Ba2SnTe5(0 0 1) [Pnma], terminated by 2 Te over Sn by r2SCAN+rVV10 → average surface stress (f_xx + f_yy)/2 (positive in tension) 0.4 N/m
NaY(BH4)4 [C2221], (110) surface, ending in Na over 3 H by DFT-r2SCAN → average surface stress (f_xx + f_yy)/2 (positive in tension) -0.1 N/m
Ba2BiCoO6(1 0 1) [I4/mmm], terminated by half a layer of Bi over BaO2 by DFT-r2SCAN → average surface stress (f_xx + f_yy)/2 (positive in tension) 0.6 N/m
YNiAl(10-10) [P-62m], terminated by Y over Ni by DFT-r2SCAN → average surface stress (f_xx + f_yy)/2 (positive in tension) 0.6 N/m
Ti3N [R-3c], (11-23) surface, ending in half a plane of N over 2 Ti by DFT-r2SCAN → average surface stress (f_xx + f_yy)/2 (positive in tension) 1.1 N/m
CuMo3S4(1 0 0) [P-1], terminated by S over Cu by DFT-r2SCAN → average surface stress (f_xx + f_yy)/2 (positive in tension) 0.1 N/m
Sr5SeS4(3 1 -2) [C2/m], terminated by Sr5SeS4 over Sr5SeS4 by r2SCAN+rVV10 → average surface stress (f_xx + f_yy)/2 (positive in tension) 0.9 N/m
C16H36Ag2N4O5 [C2], (001) surface, ending in H over H, CH, CH (out of CH2) and H by r2SCAN+rVV10 → average surface stress (f_xx + f_yy)/2 (positive in tension) 0.0 N/m